ordered ZnSnSb1.5P0.5 [C2]; r2SCAN+rVV10; lattice thermal conductivity along a at 300 K by the Boltzmann equation in r2SCAN 10.18 W/(m K); lattice thermal conductivity along b at 300 K by the Boltzmann equation in r2SCAN 10.95 W/(m K); lattice thermal conductivity along c at 300 K by the Boltzmann equation in r2SCAN 10.40 W/(m K); free path beyond which half of the heat is carried at 300 K by the Boltzmann equation in r2SCAN 183.9 nm; mean lattice thermal conductivity with one isotope of each element at 300 K by the Boltzmann equation in r2SCAN 10.83 W/(m K); share of the heat-carrying phonons' scattering that is by four-phonon collisions at 300 K by the Boltzmann equation in r2SCAN 13.0 %
In2GeS [I-42d]; r²SCAN; lattice thermal conductivity along a at 300 K by the Boltzmann equation in r2SCAN 8.16 W/(m K); lattice thermal conductivity along b at 300 K by the Boltzmann equation in r2SCAN 8.16 W/(m K); lattice thermal conductivity along c at 300 K by the Boltzmann equation in r2SCAN 7.86 W/(m K); free path beyond which half of the heat is carried at 300 K by the Boltzmann equation in r2SCAN 121.1 nm; mean lattice thermal conductivity with one isotope of each element at 300 K by the Boltzmann equation in r2SCAN 8.16 W/(m K); share of the heat-carrying phonons' scattering that is by four-phonon collisions at 300 K by the Boltzmann equation in r2SCAN 19.7 %
NaSi2N3 [Cmc21]; r²SCAN; lattice thermal conductivity along a at 300 K by the Boltzmann equation in r2SCAN 34.08 W/(m K); lattice thermal conductivity along b at 300 K by the Boltzmann equation in r2SCAN 39.93 W/(m K); lattice thermal conductivity along c at 300 K by the Boltzmann equation in r2SCAN 42.19 W/(m K); free path beyond which half of the heat is carried at 300 K by the Boltzmann equation in r2SCAN 188.5 nm; mean lattice thermal conductivity with one isotope of each element at 300 K by the Boltzmann equation in r2SCAN 38.95 W/(m K); share of the heat-carrying phonons' scattering that is by four-phonon collisions at 300 K by the Boltzmann equation in r2SCAN 5.5 %
SrMg5O6 [C2/m]; r²SCAN; lattice thermal conductivity along a at 300 K by the Boltzmann equation in r2SCAN 3.67 W/(m K); lattice thermal conductivity along b at 300 K by the Boltzmann equation in r2SCAN 2.76 W/(m K); lattice thermal conductivity along c at 300 K by the Boltzmann equation in r2SCAN 4.28 W/(m K); free path beyond which half of the heat is carried at 300 K by the Boltzmann equation in r2SCAN 13.8 nm; mean lattice thermal conductivity with one isotope of each element at 300 K by the Boltzmann equation in r2SCAN 3.63 W/(m K); share of the heat-carrying phonons' scattering that is by four-phonon collisions at 300 K by the Boltzmann equation in r2SCAN 13.2 %
Cu2HgSiSeS3 [Cm]; r²SCAN; lattice thermal conductivity along a at 300 K by the Boltzmann equation in r2SCAN 1.57 W/(m K); lattice thermal conductivity along b at 300 K by the Boltzmann equation in r2SCAN 1.45 W/(m K); lattice thermal conductivity along c at 300 K by the Boltzmann equation in r2SCAN 1.09 W/(m K); free path beyond which half of the heat is carried at 300 K by the Boltzmann equation in r2SCAN 41.4 nm; mean lattice thermal conductivity with one isotope of each element at 300 K by the Boltzmann equation in r2SCAN 1.30 W/(m K); share of the heat-carrying phonons' scattering that is by four-phonon collisions at 300 K by the Boltzmann equation in r2SCAN 26.7 %
ordered GaSb0.5P0.5 [I-42d]; r²SCAN; lattice thermal conductivity along a at 300 K by the Boltzmann equation in r2SCAN 28.56 W/(m K); lattice thermal conductivity along b at 300 K by the Boltzmann equation in r2SCAN 28.56 W/(m K); lattice thermal conductivity along c at 300 K by the Boltzmann equation in r2SCAN 25.44 W/(m K); free path beyond which half of the heat is carried at 300 K by the Boltzmann equation in r2SCAN 295.5 nm; mean lattice thermal conductivity with one isotope of each element at 300 K by the Boltzmann equation in r2SCAN 28.63 W/(m K); share of the heat-carrying phonons' scattering that is by four-phonon collisions at 300 K by the Boltzmann equation in r2SCAN 13.5 %
cubic antiperovskite K3OI; r²SCAN; lattice thermal conductivity along a at 300 K by the Boltzmann equation in r2SCAN 0.86 W/(m K); lattice thermal conductivity along b at 300 K by the Boltzmann equation in r2SCAN 0.86 W/(m K); lattice thermal conductivity along c at 300 K by the Boltzmann equation in r2SCAN 0.86 W/(m K); free path beyond which half of the heat is carried at 300 K by the Boltzmann equation in r2SCAN 2.8 nm; mean lattice thermal conductivity with one isotope of each element at 300 K by the Boltzmann equation in r2SCAN 0.86 W/(m K); share of the heat-carrying phonons' scattering that is by four-phonon collisions at 300 K by the Boltzmann equation in r2SCAN 25.3 %
MgBe2Te3 [Cc]; r²SCAN; lattice thermal conductivity along a at 300 K by the Boltzmann equation in r2SCAN 15.79 W/(m K); lattice thermal conductivity along b at 300 K by the Boltzmann equation in r2SCAN 14.65 W/(m K); lattice thermal conductivity along c at 300 K by the Boltzmann equation in r2SCAN 15.47 W/(m K); free path beyond which half of the heat is carried at 300 K by the Boltzmann equation in r2SCAN 133.1 nm; mean lattice thermal conductivity with one isotope of each element at 300 K by the Boltzmann equation in r2SCAN 17.26 W/(m K); share of the heat-carrying phonons' scattering that is by four-phonon collisions at 300 K by the Boltzmann equation in r2SCAN 9.5 %
M-fergusonite LuNbO4; r²SCAN; lattice thermal conductivity along a at 300 K by the Boltzmann equation in r2SCAN 5.43 W/(m K); lattice thermal conductivity along b at 300 K by the Boltzmann equation in r2SCAN 4.06 W/(m K); lattice thermal conductivity along c at 300 K by the Boltzmann equation in r2SCAN 5.26 W/(m K); free path beyond which half of the heat is carried at 300 K by the Boltzmann equation in r2SCAN 19.5 nm; mean lattice thermal conductivity with one isotope of each element at 300 K by the Boltzmann equation in r2SCAN 4.96 W/(m K); share of the heat-carrying phonons' scattering that is by four-phonon collisions at 300 K by the Boltzmann equation in r2SCAN 6.8 %
Mg2CdO3 [P-3m1]; r²SCAN; lattice thermal conductivity along a at 300 K by the Boltzmann equation in r2SCAN 11.67 W/(m K); lattice thermal conductivity along b at 300 K by the Boltzmann equation in r2SCAN 11.67 W/(m K); lattice thermal conductivity along c at 300 K by the Boltzmann equation in r2SCAN 8.01 W/(m K); free path beyond which half of the heat is carried at 300 K by the Boltzmann equation in r2SCAN 14.9 nm; mean lattice thermal conductivity with one isotope of each element at 300 K by the Boltzmann equation in r2SCAN 10.80 W/(m K); share of the heat-carrying phonons' scattering that is by four-phonon collisions at 300 K by the Boltzmann equation in r2SCAN 7.1 %
Al4SnSb2Te [I-42m]; r2SCAN+rVV10; lattice thermal conductivity along a at 300 K by the Boltzmann equation in r2SCAN 28.18 W/(m K); lattice thermal conductivity along b at 300 K by the Boltzmann equation in r2SCAN 28.18 W/(m K); lattice thermal conductivity along c at 300 K by the Boltzmann equation in r2SCAN 24.46 W/(m K); free path beyond which half of the heat is carried at 300 K by the Boltzmann equation in r2SCAN 263.7 nm; mean lattice thermal conductivity with one isotope of each element at 300 K by the Boltzmann equation in r2SCAN 28.47 W/(m K); share of the heat-carrying phonons' scattering that is by four-phonon collisions at 300 K by the Boltzmann equation in r2SCAN 14.7 %
InSbS3 [P21/m]; r2SCAN+rVV10; lattice thermal conductivity along a at 300 K by the Boltzmann equation in r2SCAN 1.01 W/(m K); lattice thermal conductivity along b at 300 K by the Boltzmann equation in r2SCAN 1.67 W/(m K); lattice thermal conductivity along c at 300 K by the Boltzmann equation in r2SCAN 1.22 W/(m K); free path beyond which half of the heat is carried at 300 K by the Boltzmann equation in r2SCAN 15.4 nm; mean lattice thermal conductivity with one isotope of each element at 300 K by the Boltzmann equation in r2SCAN 1.29 W/(m K); share of the heat-carrying phonons' scattering that is by four-phonon collisions at 300 K by the Boltzmann equation in r2SCAN 12.0 %
ordered Cd0.8Zn0.2Te [R3m]; r²SCAN; lattice thermal conductivity along a at 300 K by the Boltzmann equation in r2SCAN 3.88 W/(m K); lattice thermal conductivity along b at 300 K by the Boltzmann equation in r2SCAN 3.88 W/(m K); lattice thermal conductivity along c at 300 K by the Boltzmann equation in r2SCAN 3.63 W/(m K); free path beyond which half of the heat is carried at 300 K by the Boltzmann equation in r2SCAN 100.6 nm; mean lattice thermal conductivity with one isotope of each element at 300 K by the Boltzmann equation in r2SCAN 3.85 W/(m K); share of the heat-carrying phonons' scattering that is by four-phonon collisions at 300 K by the Boltzmann equation in r2SCAN 24.8 %
HfMo2O8 [C2/m]; r2SCAN+rVV10; lattice thermal conductivity along a at 300 K by the Boltzmann equation in r2SCAN 2.14 W/(m K); lattice thermal conductivity along b at 300 K by the Boltzmann equation in r2SCAN 3.07 W/(m K); lattice thermal conductivity along c at 300 K by the Boltzmann equation in r2SCAN 1.54 W/(m K); free path beyond which half of the heat is carried at 300 K by the Boltzmann equation in r2SCAN 10.6 nm; mean lattice thermal conductivity with one isotope of each element at 300 K by the Boltzmann equation in r2SCAN 2.26 W/(m K); share of the heat-carrying phonons' scattering that is by four-phonon collisions at 300 K by the Boltzmann equation in r2SCAN 24.1 %
AgCuInGaTe4 [I-4]; r²SCAN; lattice thermal conductivity along a at 300 K by the Boltzmann equation in r2SCAN 3.73 W/(m K); lattice thermal conductivity along b at 300 K by the Boltzmann equation in r2SCAN 3.73 W/(m K); lattice thermal conductivity along c at 300 K by the Boltzmann equation in r2SCAN 3.47 W/(m K); free path beyond which half of the heat is carried at 300 K by the Boltzmann equation in r2SCAN 128.7 nm; mean lattice thermal conductivity with one isotope of each element at 300 K by the Boltzmann equation in r2SCAN 3.66 W/(m K); share of the heat-carrying phonons' scattering that is by four-phonon collisions at 300 K by the Boltzmann equation in r2SCAN 18.3 %
Ba2GaGeN [P21/m]; r2SCAN+rVV10; lattice thermal conductivity along a at 300 K by the Boltzmann equation in r2SCAN 2.30 W/(m K); lattice thermal conductivity along b at 300 K by the Boltzmann equation in r2SCAN 3.86 W/(m K); lattice thermal conductivity along c at 300 K by the Boltzmann equation in r2SCAN 2.03 W/(m K); free path beyond which half of the heat is carried at 300 K by the Boltzmann equation in r2SCAN 33.8 nm; mean lattice thermal conductivity with one isotope of each element at 300 K by the Boltzmann equation in r2SCAN 2.81 W/(m K); share of the heat-carrying phonons' scattering that is by four-phonon collisions at 300 K by the Boltzmann equation in r2SCAN 7.7 %
LaGaTe2 [P21/m]; r2SCAN+rVV10; lattice thermal conductivity along a at 300 K by the Boltzmann equation in r2SCAN 1.06 W/(m K); lattice thermal conductivity along b at 300 K by the Boltzmann equation in r2SCAN 0.99 W/(m K); lattice thermal conductivity along c at 300 K by the Boltzmann equation in r2SCAN 1.06 W/(m K); free path beyond which half of the heat is carried at 300 K by the Boltzmann equation in r2SCAN 29.7 nm; mean lattice thermal conductivity with one isotope of each element at 300 K by the Boltzmann equation in r2SCAN 1.04 W/(m K); share of the heat-carrying phonons' scattering that is by four-phonon collisions at 300 K by the Boltzmann equation in r2SCAN 25.4 %
ordered Ta0.5Nb0.5O2 [C2/m]; r²SCAN; lattice thermal conductivity along a at 300 K by the Boltzmann equation in r2SCAN 9.92 W/(m K); lattice thermal conductivity along b at 300 K by the Boltzmann equation in r2SCAN 14.79 W/(m K); lattice thermal conductivity along c at 300 K by the Boltzmann equation in r2SCAN 9.54 W/(m K); free path beyond which half of the heat is carried at 300 K by the Boltzmann equation in r2SCAN 59.3 nm; mean lattice thermal conductivity with one isotope of each element at 300 K by the Boltzmann equation in r2SCAN 11.30 W/(m K); share of the heat-carrying phonons' scattering that is by four-phonon collisions at 300 K by the Boltzmann equation in r2SCAN 4.5 %
ZnIn2SnP4 [I-42m]; r2SCAN+rVV10; lattice thermal conductivity along a at 300 K by the Boltzmann equation in r2SCAN 39.70 W/(m K); lattice thermal conductivity along b at 300 K by the Boltzmann equation in r2SCAN 39.70 W/(m K); lattice thermal conductivity along c at 300 K by the Boltzmann equation in r2SCAN 39.81 W/(m K); free path beyond which half of the heat is carried at 300 K by the Boltzmann equation in r2SCAN 469.2 nm; mean lattice thermal conductivity with one isotope of each element at 300 K by the Boltzmann equation in r2SCAN 42.28 W/(m K); share of the heat-carrying phonons' scattering that is by four-phonon collisions at 300 K by the Boltzmann equation in r2SCAN 21.6 %
In3AsS3 [Cm]; r2SCAN+rVV10; lattice thermal conductivity along a at 300 K by the Boltzmann equation in r2SCAN 2.15 W/(m K); lattice thermal conductivity along b at 300 K by the Boltzmann equation in r2SCAN 3.62 W/(m K); lattice thermal conductivity along c at 300 K by the Boltzmann equation in r2SCAN 1.61 W/(m K); free path beyond which half of the heat is carried at 300 K by the Boltzmann equation in r2SCAN 24.8 nm; mean lattice thermal conductivity with one isotope of each element at 300 K by the Boltzmann equation in r2SCAN 2.40 W/(m K); share of the heat-carrying phonons' scattering that is by four-phonon collisions at 300 K by the Boltzmann equation in r2SCAN 37.0 %
CdIn2SnAs4 [I-42m]; r2SCAN+rVV10 (remark: without scattering by electrons); lattice thermal conductivity along a at 300 K by the Boltzmann equation in r2SCAN 12.60 W/(m K); lattice thermal conductivity along b at 300 K by the Boltzmann equation in r2SCAN 12.60 W/(m K); lattice thermal conductivity along c at 300 K by the Boltzmann equation in r2SCAN 12.10 W/(m K); mean lattice thermal conductivity with one isotope of each element at 300 K by the Boltzmann equation in r2SCAN 12.56 W/(m K); lattice thermal conductivity in its best direction at 300 K by the Boltzmann equation in r2SCAN 12.60 W/(m K)
Ca2ZnSe2S [Cmc21]; r²SCAN; lattice thermal conductivity along a at 300 K by the Boltzmann equation in r2SCAN 1.56 W/(m K); lattice thermal conductivity along b at 300 K by the Boltzmann equation in r2SCAN 2.05 W/(m K); lattice thermal conductivity along c at 300 K by the Boltzmann equation in r2SCAN 2.23 W/(m K); free path beyond which half of the heat is carried at 300 K by the Boltzmann equation in r2SCAN 28.1 nm; mean lattice thermal conductivity with one isotope of each element at 300 K by the Boltzmann equation in r2SCAN 1.96 W/(m K); share of the heat-carrying phonons' scattering that is by four-phonon collisions at 300 K by the Boltzmann equation in r2SCAN 14.3 %
Ag2GaBS4 [I-4]; r²SCAN; lattice thermal conductivity along a at 300 K by the Boltzmann equation in r2SCAN 1.04 W/(m K); lattice thermal conductivity along b at 300 K by the Boltzmann equation in r2SCAN 1.04 W/(m K); lattice thermal conductivity along c at 300 K by the Boltzmann equation in r2SCAN 0.80 W/(m K); free path beyond which half of the heat is carried at 300 K by the Boltzmann equation in r2SCAN 6.9 nm; mean lattice thermal conductivity with one isotope of each element at 300 K by the Boltzmann equation in r2SCAN 0.97 W/(m K); share of the heat-carrying phonons' scattering that is by four-phonon collisions at 300 K by the Boltzmann equation in r2SCAN 29.1 %
beta-GaO(OH) [Pmn21]; r2SCAN+rVV10; lattice thermal conductivity along a at 300 K by the Boltzmann equation in r2SCAN 19.03 W/(m K); lattice thermal conductivity along b at 300 K by the Boltzmann equation in r2SCAN 11.49 W/(m K); lattice thermal conductivity along c at 300 K by the Boltzmann equation in r2SCAN 12.11 W/(m K); free path beyond which half of the heat is carried at 300 K by the Boltzmann equation in r2SCAN 35.8 nm; mean lattice thermal conductivity with one isotope of each element at 300 K by the Boltzmann equation in r2SCAN 14.35 W/(m K); share of the heat-carrying phonons' scattering that is by four-phonon collisions at 300 K by the Boltzmann equation in r2SCAN 4.0 %